Computed values

Crystal & Symmetry & Case & Theory & Shortest Cl-Cu distance [Å] & Displacement of Cl off the lattice site [Å] \\
\hline
Cu & Fm-3m, No. 225 & Al-Cl complex formed by replacing two Cu atoms with one Al and one Cl, 108-site supercell, pair separation 3.77 Å, lattice-site separation 3.57 Å, 4 common host neighbors & r²SCAN & 2.51 & 0.18 \\